Simulation summary

* Br₃CdClMn, 2D slab: WC (remark: doubtful) electron affinity 4.07 eV
* Th2CoN3 in Immm, (100) surface, 3.5 Å film: PBEsol calculated band gap Eg 0.00 eV
* orthorhombic Cu₂GeO₄ in Fddd, Li_Cu, substitution level 1/8: PBE+D3(BJ)+U (remark: doubtful) total spin moment per cell 0.235 μ_B, maximum site-projected spin moment 0.671 μ_B
* rhombohedral CdSeTeZn in R3m: PET-OMat-S (machine-learned potential) formation energy -0.56 eV/atom
* rhombohedral AlInO₆Sc₂ in R3, Pb_Al, substitution level 1/4: HSE06 calculated highest occupied to lowest unoccupied eigenvalue gap 1.106 eV, total spin moment per cell 1 μ_B, maximum site-projected spin moment 0.153 μ_B
* trigonal lithium metaniobate, Zr_Nb, substitution level 1/8: LDA a-axis length 5.087 Å, c-axis lattice parameter 13.77 Å, avg. dopant–NN distance (6 neighbors) 2.069 Å, atomic volume change ΔΩ/Ω0 1.168 %
* orthorhombic NaGaBr₄ (sodium tetrabromogallate) in Cmcm: PBE+D3(BJ) formation energy -1.28 eV/atom
* hexagonal C₂InV in P6₃mc: PBEsol atomic volume 13.6 A^3/atom